{"compound": "clean Ir(111)", "system": "C atom (bonded to H, 2 C and Co; one of 5 alike) of intact adsorbed CoCp2, coverage 0.98 per nm²", "method": "RPBE ΔSCF on r2SCAN+rVV10 geometries", "remark": "not checked against measurements; partly dissociated, with a bond stretched by over 18%", "C 1s CLS relative to C coordinated to 4 H in an isolated CH4 molecule, with the pre-adsorption surface work function added [eV]": -1.44}
{"compound": "an O vacancy near the interface of amorphous Al2O3 on amorphous InGaZnO4", "system": "1.4 Å into the amorphous Al2O3 from interface 2, total charge +2, reaction: H in the O vacancy + H on a nearby anion → the vacancy + H2", "method": "r²SCAN", "remark": "one path at one site in one model; the start differs between HSE06 and r2SCAN; the end differs between HSE06 and r2SCAN; only H's modes are counted, with one too many at the saddle; not checked against measurements", "ZPE correction to the forward barrier (H) [eV]": -0.095, "ZPE correction to the forward barrier (D) [eV]": -0.067, "change in reverse barrier height due to zero-point energy, H case [eV]": 0.027, "zero-point energy correction to the reverse barrier for deuterium [eV]": 0.019, "ΔE_ZPE (reaction, H) [eV]": -0.122, "difference in zero-point energy between products and reactants, with deuterium [eV]": -0.086}
{"compound": "HfO2 (amorphous, initially bare) after HCl adsorption to a surface coverage of 7.5 per square nanometer", "system": "1.20 nm² cell", "method": "r2SCAN+rVV10", "remark": "a rebuilt layer, which a real surface needn't reach; one patch of a glass that a learned potential made", "initial-state mean Bader charge of the surface oxygen atoms that go on to bond 1 added H [e]": -1.33, "mean net atomic charge (Bader) after modification, surface O with 1 added H neighbors [e]": -1.31, "pre-modification average O–Hf back-bond distance (bonds that remain unbroken) at surface O sites that bind 1 added H [Å]": 2.151, "average backbond length to Hf after the modification for surface O bound to 1 of the added H (intact backbonds only) [Å]": 2.272}
{"compound": "the reaction Ti(NH2)F3* → Ti(HF)(NH)F2* on N/Ti-terminated TiN(100)", "method": "optB88-vdW//rev-vdW-DF2", "remark": "this method puts whole depositions too far uphill", "reaction energy for separately adsorbed reactants and products [eV]": 2.53}
{"compound": "orthorhombic Pca2₁ HfO2 with Si on 6.25% of cation sites, the dopants ordered in consecutive neighbouring cation planes perpendicular to the polar phase's b axis", "system": "stress-free, Hf30Si2O64 cell", "method": "r2SCAN+rVV10", "mean Born charge of silicon [e]": 4.19, "mean Born charge of hafnium [e]": 5.19, "mean Born charge of oxygen [e]": -2.56}
{"compound": "an O vacancy near the interface of amorphous Al2O3 on amorphous In3GaZn2O8", "system": "0.4 Å into the amorphous Al2O3 from interface 1, total charge +2, reaction: H in the O vacancy + H on a nearby anion → the vacancy + H2", "method": "r2SCAN + transition-state theory with a kT/h prefactor", "remark": "one path at one site in one model; may include a change elsewhere in the stack; not checked against measurements", "base-10 logarithm of the zero-point-corrected forward rate in s⁻¹ at 125 °C": 2.5, "base-10 logarithm of the zero-point-corrected forward rate in s⁻¹ at 400 °C": 7.0, "log10 of the reverse-reaction rate per second with zero-point vibrational energy correction, 125 °C": -3.5, "log10 of the reverse-reaction rate per second with zero-point vibrational energy correction, 400 °C": 3.5}
{"compound": "the hcp Ru(0001) / CrB-type ZrAl(001) junction", "system": "listed from the bottom up, matched at 8:3 surface cells, strained by up to 2.8%, each crystal's close-packed rows turned from the last one's by 9°", "method": "GGA-PBEsol", "remark": "the same calculation in r2SCAN missed its lab check; an idealized interface", "work of adhesion between lower Ru and upper ZrAl [J/m²]": 4.52}
{"compound": "clean Ru(0001)", "system": "surface Ru atom (bonded to H and 9 Ru, and to Si of the adsorbate; 0.1 Å above the adsorbate-free surface's top heavy atom; one of 3 alike) beside the adsorbed product of the step SiH3* → SiH2* + H* (earlier: SiH4 dissociates at its bond to H), coverage 0.99 per nm²", "method": "RPBE ΔSCF on r2SCAN+rVV10 geometries", "remark": "its lab check passed, but had no case like this; the product may have lower forms", "EB(Ru 3d5/2) (EF = 0, calibrated to one experimental line) [eV]": 279.67, "Ru 3d5/2 binding energy shift relative to the substrate peak [eV]": -0.33}
{"compound": "β-Si3N4", "space_group": "P63/m", "system": "N on Si's site, charge +2, Cs symmetry, atom: the defect's N, with 3 N as neighbours", "method": "r²SCAN", "largest principal self-force constant with all other atoms frozen [eV/Å²]": 53.1, "on-site IFC (intermediate axis, other atoms fixed) [eV/Å²]": 47.5, "on-site force constant along the softest direction (all other atoms fixed) [eV/Å²]": 13.8}
{"compound": "initially clean (10-10) surface of AlN after 2.2 N per nm² have each been replaced by 3 Br", "system": "removal of one surface atom as AlBr3(g), 0.93 nm² cell", "method": "rev-vdW-DF2//r2SCAN+rVV10", "remark": "not checked against measurements; an upper bound", "lowest removal energy found among the sites, with any ligands supplied by the surface [eV]": 4.78}
{"compound": "ZrCp(NMe2)3 adsorbed on bare rutile TiO2(110)", "system": "coverage 0.87 per nm², reacted: split into ZrC9H17N2 (on O and Ti) and C2H6N (on Ti), 1 Zr-N bond opened", "method": "r2SCAN+rVV10", "remark": "not checked against measurements; depends on the slab's thickness; other products may be lower", "reactive adsorption energy from the gas (negative if exothermic) [eV]": -4.28}
{"compound": "HBr adsorbed on amorphous SiO2 with 2.1 OSiMe3 and 2.1 OH per nm²", "system": "coverage 0.69 per nm², intact", "method": "HSE06-D3//r2SCAN+rVV10", "remark": "not checked against measurements; one small patch, and a learned potential made the glass; the surface is metastable, as it has a lower form", "Ead (negative values indicate attraction to the surface) [eV]": -0.44}
{"compound": "H-passivated Si(100)-(2×1), each dimer atom bonded to one H", "system": "reaction Si-H* + SiH(NMe2)3 → Si-SiH(NMe2)2* + HNMe2 (ligand exchange on a hydrogen-ended surface), 1.18 nm² cell", "method": "r2SCAN+rVV10", "ΔE_ZPE of the intrinsic activation barrier (adsorbed state → TS) [eV]": 0.13, "ΔZPE of the transition state relative to the separated reactants [eV]": 0.14, "zero-point vibrational energy (ZPVE) correction to the adsorption energy of the reactant before it reacts [eV]": 0.01, "zero-point correction to ΔE_rxn, from the separated reactants to the separated products [eV]": 0.06}
{"compound": "amorphous InGaZnO4 (cooled at 270 K/ps)", "system": "In atom (neighbours O at 2.12, 2.21, 2.22, 2.25 and 2.46 Å; H at 1.79 Å; nearest metal Ga at 3.09 Å; 1.79 Å from the defect) at an O vacancy holding two H (charge 0; as two H on metals; the missing O was bonded to 2 In, 1 Ga and 1 Zn; nearest metals Ga at 1.8 Å, In at 2.2 Å, In at 2.3 Å, Zn at 2.3 Å and In at 3.6 Å)", "method": "LAK on r2SCAN geometries", "remark": "such values missed their lab check, which had only other elements; a learned potential made the glass", "¹¹⁵In C_Q [MHz]": -344, "EFG asymmetry parameter η": 0.40}
{"compound": "pair of neutral Kr and Cs atoms in vacuum", "system": "lowest electronic state found, head-on collision, by centre-of-mass energy", "method": "scalar-relativistic LDA", "remark": "not checked against measurements", "closest-approach distance at 1000 eV [Å]": 0.696, "closest-approach distance at 3000 eV [Å]": 0.4882}
{"compound": "an isolated pair of neutral Zn and Rh atoms", "system": "lowest electronic state found, positive if the Rh end is positive", "method": "scalar-relativistic r2SCAN", "net electric dipole at a pair distance of 1.3 Å [D]": 1.79, "net electric dipole at a pair distance of 1.4 Å [D]": 1.72, "net electric dipole at a pair distance of 1.5 Å [D]": 1.46, "net electric dipole at a pair distance of 1.6 Å [D]": 1.21, "net electric dipole at a pair distance of 1.8 Å [D]": 0.90, "net electric dipole at a pair distance of 2 Å [D]": 0.82}